Calculated properties

SbBO3, sheet / r²SCAN / electron affinity (EA): 2.02 eV
Cd3 Pb1 S4 (010) in Cm, #8, thickness t = 4.2 Å / HISS+SOC / electron affinity (EA): 3.08 eV
Ba2 Hf1 Se4 (100) in I4/mmm, #139, thickness t = 10.2 Å / PBEsol / electron affinity (EA): 3.43 eV
Se2 Sn1 Zn1 in P6_3mc, #186, freestanding sheet, 1L nanosheet / r2SCAN-L (remark: doubtful) / electron affinity (EA): 4.78 eV
alpha-bismuth telluride, freestanding sheet, 1L nanosheet / rev-vdW-DF2 / electron affinity (EA): 4.60 eV; vs expt.: Bi2Te3 (R-3m): electron affinity 5.2 eV
K2 Pt1 Sb2 (100) in Cmcm, #63, thickness t = 6.9 Å / LDA / electron affinity (EA): 1.37 eV
H2 I1 La1 in R-3m, #166, freestanding sheet, number of layers: 2 / HSE06+D3 / electron affinity (EA): 3.43 eV
NbVO5 in P21/m, (010) surface, 7.4 Å film / PBEsol+U / electron affinity (EA): 4.61 eV